Simulation summary

- α-gallium nitride, complex formed by an iron dopant on a gallium site and an aluminum dopant on a gallium site, charge 0, spin 5/2, about C1 symmetry: DFT-HSE06 spin population summed over all Al atoms 0.01 electrons, spin population summed over all Fe atoms 4.14 electrons, spin population summed over all Ga atoms 0.10 electrons, spin population summed over all N atoms 0.75 electrons
- the aqueous cleavage of the Si-O bond of SiF3-OSi(OH)3 (a cluster model of SiO2) by H3PO4, no further explicit waters, etchant at 1 mol/L, associative path: B3LYP-D4/C-PCM (remark: this method missed its lab check) G(top) − G(bottom) at 25 °C for the two points that set the ωB97M-V barrier 46.6 kJ mol⁻¹
- a-In–Ga–Zn–O with cation ratio In:Ga:Zn = 2:1:2, In atom (bonded to 5 O; to 6 O without the defect; 2.12 Å from the defect) at an O vacancy with one H 2.1 Å away (charge -1; as H on metal; the missing O was bonded to 3 In and 1 Zn; the metals nearest to the vacant site are Zn at 1.7 Å, In at 1.7 Å, In at 2.1 Å, In at 2.6 Å and Zn at 3.6 Å): DFT-r2SCAN (remark: such values missed their lab check, which had only other elements; a learned potential made the glass; it may ionize in a larger cell; metals trap two of the electrons, and in HSE06 such forms are almost never as stable as charge +1) C_Q(¹¹⁵In) 193 MHz, asymmetry η_Q of the quadrupole coupling tensor 0.33
- As_Ni in FM Ni(100) (site depth 5.2 Å): rev-vdW-DF2 height of As relative to the top atomic plane of the clean surface -5.17 Å, displacement Δr of As from its nominal lattice site 0.02 Å, As–Ni nearest-neighbour distance 2.48 Å, net Bader charge of As -0.03 e, Δm_tot of the slab -2.3 μB, maximum host-atom displacement 0.05 Å
- homogeneous gas reaction in which W(CH3)3F3 and Al(CH3)3 swap ligands to yield W(CH3)4F2 and Al(CH3)2F: ωB97X-D3(BJ) ΔS_r(T = 298 K, P = 1 bar) -4.3 J/(mol K), change in zero-point energy on reaction 3.6 kJ mol⁻¹
- reaction Mo(PhEt)2* → Mo(PhEt)* + PhEt* on Mo(321) precovered with 0.6 PhEt per nm², 1.67 nm² cell, PhEt: ethylbenzene: RPBE//rev-vdW-DF2 (remark: any barrier to entering the layer is left out) saddle-point energy with respect to the gaseous reactant -1.89 eV
- silicon-I, complex formed by interstitial chlorine and a substitutional bismuth dopant, net spin 0 μB at charge +2 and 1 μB at charge +1: DD-r2SCAN (remark: one charge is never the lowest (negative U); the pair isn't bound at some charges; such values missed their lab check) reorganisation energy λ for q = +2, starting at the q = +1 equilibrium geometry 0.27 eV, S_HR in charge state +2, from the geometry of charge state +1 12, effective phonon energy ħΩ in charge state +2, along the +2/+1 configuration coordinate 23 meV, effective phonon energy ħΩ in charge state +1, along the +2/+1 configuration coordinate 14 meV, PL band width W(0 K) for hole capture by the +1 state 0.18 eV
- diffusion of the interstitial F along the (211) twin boundary in θ-CuAl2: RPBE (remark: not checked against measurements) segregation energy of the defect from the CuAl2 lattice interior (negative = trapped at the boundary) -0.38 eV
- polar orthorhombic (Pca21) ZrO2 with Ba on 3.12% of the cation sites and Mo on 3.12% of the cation sites, stress-free, one quasi-random Zr30BaMoO64 cell, uniform polarization reversal through the tetragonal structure: DFT (LDA) (remark: not checked against measurements) switching barrier E_b 28.9 meV per formula unit, relative energy of the reversed state (initial state = 0, dopants not redistributed) -12.5 meV per formula unit, half the switched polarization along c 55.6 μC/cm2
- the reaction CHC* → CH* + C* on Ir(111) precovered with 5.8 N per nm², 1.03 nm² cell: rev-vdW-DF2 (remark: not checked against measurements; the layer rearranges into a higher form than its reference, and a lower one may exist) reaction energy at infinite separation of the adsorbed species 0.05 eV
- amorphous Ga2O3, O atom (bonded to 3 Ga; 2.84 Å from the defect) at an O vacancy holding two H (charge +2; as one H on metal and a hydroxyl; the missing O was bonded to 3 Ga; nearest metals Ga at 1.7 Å, Ga at 2.1 Å, Ga at 2.9 Å, Ga at 3.3 Å and Ga at 3.4 Å): DFT-r2SCAN (remark: not checked against measurements; a learned potential made the glass; without the cell's charged background, about 0.2 eV higher per unit of positive charge; with the core hole its sign may differ) initial-state ΔBE(O 1s) vs. the O mean in the defect-free film 0.49 eV, initial-state contribution to the O 1s binding energy shift, referenced to the same atom with no defect present 0.14 eV
- α-cristobalite SiO2(101) with 4.9 single silanols per nm², band of the O-H stretch of weakly hydrogen-bonded OH bonded to Si (2 modes per cell) at the reacting site before the step O-HfCl3* + H2O2 → O-HfCl2(OOH)* + HCl (earlier: HfCl4 binds at O-H and loses Cl as HCl), 1.6 nm² cell: r2SCAN+rVV10 (remark: not checked against measurements) infrared intensity per cell for polarization perpendicular to the surface 80 km/mol
- bulk BaF2 (Fm-3m), etch reaction BaF2(s) + NH3(g) → BaF2(NH3)(g): HSE06-D3(BJ)//r2SCAN+rVV10 (remark: only r2SCAN+rVV10 has a lab check's verdict) net reaction energy per atom removed 3.34 eV
- Ga-Zn-O in the amorphous phase (Ga:Zn at. ratio 1:2), O atom (neighbours Ga at 1.80 Å (which has 4 O), Ga at 1.84 Å (5 O), Zn at 2.01 Å (4 O)), defect-free, quenched sample 4: LAK ΔSCF on r2SCAN geometries (remark: not checked against measurements; a learned potential made the glass) oxygen 1s core-level binding energy minus its mean value in the film without defects -0.47 eV
- decomposition of Al(CH3)2Cl* to Al(CH3)Cl* + CH3* on CO-covered Al/Ni-terminated NiAl(110) at 8.5 CO/nm², 0.94 nm² cell: r2SCAN+rVV10//rev-vdW-DF2 (remark: the same calculation in rev-vdW-DF2 missed its lab check on clean surfaces' barriers; the barrier may be too high, as the path starts above the reactants' lowest state) forward activation barrier from the adsorbed reactant 0.79 eV
- gas-phase abstraction Sc(Me-amd)Cp2 + H → Sc(CH3NC(CH2)NCH3)Cp2 + H2, Me-amd: N,N'-dimethylacetamidinate: ωB97M-V//ωB97X-D3(BJ) Eckart transmission coefficient for the highest-energy transition state at 100 °C 4.5, Eckart transmission coefficient for the highest-energy transition state at 200 °C 2.5, Eckart transmission coefficient for the highest-energy transition state at 300 °C 1.8, Eckart transmission coefficient for the highest-energy transition state at 400 °C 1.6
- amorphous In-Ga-Zn oxide (In:Ga:Zn = 10:1:1), O atom (of a hydroxyl; neighbours In at 2.14 Å (which has 5 O), In at 2.17 Å (6 O); H at 0.966 Å; 0.97 Å from the defect) at interstitial H (charge +1; as a hydroxyl; nearest metals In at 2.8 Å, Zn at 2.8 Å, In at 2.9 Å, Ga at 3.4 Å and In at 3.7 Å): HSE06 ΔSCF on r2SCAN geometries (remark: a learned potential made the glass; includes a lasting rearrangement of the glass; without the cell's charged background, about 0.2 eV higher per unit of positive charge) oxygen 1s core-level binding energy minus its mean value in the film without defects 1.38 eV
- hafnium silicate (#141), complex formed by a silicon antisite on the hafnium site and a phosphorus dopant on a silicon site, charge +1: DFT-r2SCAN (remark: such values missed their lab check) initial-state contribution to the O 1s XPS binding-energy shift from the pristine crystal, averaged over 2 atoms 1.6 Å from the defect centre 0.43 eV, O 1s E_B(defective) − E_B(pristine) in the initial-state picture for an atom 1.9 Å from the defect centre 0.95 eV, O 1s E_B(defective) − E_B(pristine) in the initial-state picture for an atom 2.3 Å from the defect centre -0.30 eV, initial-state contribution to the O 1s XPS binding-energy shift from the pristine crystal, averaged over 2 atoms 2.4 Å from the defect centre 0.96 eV, O 1s E_B(defective) − E_B(pristine) in the initial-state picture for an atom 3.0 Å from the defect centre 0.91 eV, O 1s E_B(defective) − E_B(pristine) in the initial-state picture for an atom 3.1 Å from the defect centre 0.92 eV
- bulk GaAs (F-43m) in which P substitutes for 6.25% of the As (N_P = 1.4×10²¹ cm⁻³), periodic array of neutral dopants, at the undoped r2SCAN lattice, no spin-orbit coupling: HSE06 on r2SCAN geometries (remark: this method missed its lab check) computed doping-induced band gap change between the host-like band edges 0.021 eV
- Mg/W co-doped zinc-blende GaN (25% Mg and 8.33% W, as fractions of cation sites), stress-free, one quasi-random Ga32Mg12W4N48 cell: r2SCAN+rVV10 effective CN of N 3.8, d_mean(N), bond length 1.961 Å
- β-Si3N4(0001) surface with 6.0 NH2/nm² and 6.0 NH/nm², reaction N-SiH(NMe2)2* + NH2 → N-SiH(NH2)(NMe2)* + NMe2 (ligand's substitution by a radical; following N-H* + SiH(NMe2)3 → N-SiH(NMe2)2* + HNMe2; the grafted Si is bonded to one NH of the surface), 1.50 nm² cell: r2SCAN+rVV10 (remark: an electron probably moves on adsorption; the surface has already gained unpaired spins) zero-point vibrational energy (ZPVE) correction to the barrier height, measured from the adsorbed state -0.04 eV, ΔZPE_ads before reaction 0.18 eV
- wurtzite aluminum nitride, complex formed by a sulfur dopant on a nitrogen site and a lithium dopant on an aluminum site, charge +1, spin 1, about Cs symmetry: DFT-HSE06 spin population summed over all Al atoms 0.03 electrons, spin population summed over all Li atoms 0.06 electrons, spin population summed over all N atoms 1.80 electrons, spin population summed over all S atoms 0.11 electrons
- rhombohedral Sb2Te3 (R-3m), interstitial Fe: DD-RSH-CAM (remark: this charge state isn't settled) d_NN(Fe–Te) at q = +2 2.88 Å
- a-In–Ga–Zn–O with cation ratio In:Ga:Zn = 2:1:3, O atom (neighbours Zn at 2.01 Å (which has 4 O), In at 2.19 Å (6 O), In at 2.21 Å (6 O), In at 2.23 Å (6 O)), defect-free, quenched sample 1, 1 eV broadening, energy scale calibrated to ZnO's measured peak: r2SCAN with half a core hole (remark: not checked against measurements; a learned potential made the glass) oxygen K-edge photoabsorption cross section at peak 1 of 3 0.95 Mb, cross section at the 2nd of 3 maxima in the O K-edge NEXAFS 1.03 Mb, σ_peak (O K-edge XAS, peak 3 of 3) 0.98 Mb
- SiHCl3* → SiCl3* + H* on Cl-precovered, Si-terminated tetragonal WSi2(112) (8.0 Cl/nm²), 1.24 nm² cell: rev-vdW-DF2 (remark: this method missed its lab check on clean surfaces' barriers; the surface itself rearranges; the layer rearranges into a lower form than its reference; counts from the reactant's rearranged layer; the top may be too high, as its layer is in a higher form than the reactant's; may include a further rebuilding of the surface) forward activation barrier from the adsorbed reactant 2.95 eV
- β-ZrF4(100) with one added ZrF4 unit, added Zr atom (originally bonded to 6 F) carrying 2 PEt3, 1.54 nm² cell: r2SCAN+rVV10 (remark: a state may be metastable; crowded by its periodic images) Bader charge on Zr 2.66 e, total ligand charge by Bader partitioning 0.49 e, Δz(Zr), outward positive 0.45 Å, shortest Zr–surface bond length 2.09 Å, no. of Zr-surface bonds left 3
- bare C54-phase TiSi2(001), Cl atom (in Cl2MoO; bonded to Mo, and to Ti of the surface; Cl-Mo 2.41 Å, Cl-surface Ti 2.46 Å) of reacted MoOCl4 (split into Cl2Mo (on Si and Ti), O (on Si and Ti) and 2 × Cl (on Ti)), coverage 0.64 per nm²: RPBE ΔSCF on r2SCAN+rVV10 geometries (remark: its lab check passed, but had no case like this; the thin slab distorts; the surface is metastable, as it has a lower form; other products may be lower) E_B(Cl 2p3/2) (E_F = 0, calibrated to one experimental line) 198.99 eV
- reaction CoCp(CO)2* → CoCp(CO)* + CO* on Si-terminated CoSi2(111) precovered with 2.7 N(CH3)2 per nm², 1.49 nm² cell: RPBE//rev-vdW-DF2 saddle-point energy with respect to the gaseous reactant 1.03 eV, transition-state destabilisation relative to the clean surface, both energies referenced to the gas (positive = less stable) -0.07 eV
- Si4O5N2 in the amorphous state, reaction Si-O + HCl → Si-Cl + H-O of one molecule with one Si-O bond, at one 1.63 Å bond picked for a low transition state, with the attacked Si bonded to 3 O and 1 N, and the leaving O to 2 Si at an angle of 131° to the bond, at the transition state: r2SCAN+rVV10 (remark: a learned potential made the glass; the attacked bond doesn't fully break) partial charge of the attacked silicon from Bader analysis 3.18 e, leaving O Bader charge -1.56 e, partial charge (Bader) on the molecule's Cl -0.72 e, Bader charge q(H) of the transferred atom 0.66 e
- iridium monosilicide (#62), tin dopant on an iridium site, rich limits set by the pure elements or spontaneous vacancies, ignoring other compounds: PBEsol on r2SCAN geometries (remark: not checked against measurements) Sn impurity formation energy in the Ir-rich limit, referenced to bulk Sn 2.32 eV, Sn impurity formation energy in the Si-rich limit, referenced to bulk Sn 0.87 eV
- lone Al ad-atom directly on RuO2(110), with no layer in between: transition-state theory on RPBE with rev-vdW-DF2's prefactor (remark: the same calculation in r2SCAN+rVV10 missed its lab check on barriers; the slab's magnetism may be an artefact) single-path hopping rate in the second most favorable direction at 25 °C 3.9e-13 s⁻¹, single-path hopping rate in the second most favorable direction at 100 °C 5.4e-08 s⁻¹, single-path hopping rate in the second most favorable direction at 250 °C 0.040 s⁻¹, single-path hopping rate in the second most favorable direction at 400 °C 73 s⁻¹
- 2H-tungsten diselenide, complex formed by a selenium vacancy defect and an oxygen dopant on a selenium site, 2H polytype, at the measured lattice, charge 0, C3v symmetry: RPBE average O–W bond length over 3 bonds to the defect O 2.068 Å